Simulation summary

We ran vdW-DF3-opt2 on rhombohedral La2GeI2 (R-3m, no. 166) and found that its magnetization M is 0.00 μB/atom.